Simulation summary

Ge(100)-(2×1), with one SH and one H on each dimer, and every SH on the same side of the row, band of the bend of SH bonded to Ge (4 modes per cell), 1.3 nm² cell by r2SCAN+rVV10 (remark: not checked against measurements; this method's intensities are noisy on Si and Ge, and weak ones by twofold or more) -> infrared intensity per cell for polarization perpendicular to the surface 2.6 km/mol
SiO2(101) (α-cristobalite, 4.9 single silanols/nm²), band of the torsion of OH bonded to Si (the lower in wavenumber of 2 such; one mode per cell) at the reacting site after the step O-H* + SiPh(OMe)3 → O-SiPh(OMe)2* + MeOH, lateral cell size 1.6 nm² by DFT-PBEsol (remark: not checked against measurements; the product may have lower forms; less sure, as it couples to atoms that were held; rough, from few k-points) -> in-plane IR intensity per cell (x + y) 170 km/mol
clean Si(001)-2×1, band of the bend of GeH bonded to three Si (2 modes per cell) at the reacting site after the step SiH4(g) → SiH3* + H* (at neighbouring atoms of two dimers in one row (bare Ge and bare Ge)), 2.4 nm² cell by DFT-PBEsol (remark: not checked against measurements; the product may have lower forms; rough, from few k-points) -> in-plane IR intensity per cell (x + y) 420 km/mol
(0001) face of beta-Si3N4 carrying 6.0 NH2 sites and 6.0 NH sites per nm², band of the N-H stretch of weakly hydrogen-bonded NH bonded to two Si (one mode per cell) at the reacting site after the step N-MoF5* + NH3 → N-MoF4(NH2)* + HF (earlier: MoF6 binds at N-H and loses F as HF; one surface proton had also moved), lateral cell size 1.5 nm² by r2SCAN+rVV10 (remark: not checked against measurements; the product may have lower forms) -> infrared intensity per cell for polarization perpendicular to the surface 12 km/mol
hydroxylated monoclinic HfO2(-111) slab carrying 2.3 bridging and 2.3 terminal OH groups per square nanometer, band of the bend of OH bonded to two Hf (the higher in wavenumber of 2 such; 2 modes per cell) at the reacting site before the step O-H* + HfCl4 → O-HfCl3* + HCl, lateral cell size 1.3 nm² by r2SCAN+rVV10 (remark: not checked against measurements) -> infrared intensity per cell for polarization perpendicular to the surface 2.2 km/mol
hydroxylated α-Al2O3(0001), with 15.3 bridging OH per nm², band of the bend of OH bonded to two Al and Hf (the higher in wavenumber of 2 such; 2 modes per cell) at the reacting site after the step O-H* + HfCl4 → O-HfCl3* + HCl, 1.4 nm² cell by r2SCAN+rVV10 (remark: not checked against measurements; the product may have lower forms) -> infrared intensity per cell for polarization perpendicular to the surface 110 km/mol
4H-SiC(0001) with one Si–H bond at every outermost Si atom, band of the bend of SiH bonded to three C (8 modes per cell) at the reacting site after the step Si-H* + HfCl4 → Si-HfCl3* + HCl, lateral cell size 1.0 nm² by r2SCAN+rVV10 (remark: not checked against measurements; the product may have lower forms; less sure, as it couples to atoms that were held) -> infrared intensity per cell for polarization perpendicular to the surface 17 km/mol
adsorbate-free Ru(0001), band of the C-H stretch of CH3 bonded to N (the lower in wavenumber of 2 such; 2 modes per cell) at the reacting site before the step NMe2* + H* → HNMe2 (earlier: HNMe2 dissociates at a bond to H), lateral cell size 1.0 nm² by DFT-PBEsol (remark: not checked against measurements) -> infrared intensity per cell for polarization perpendicular to the surface 17 km/mol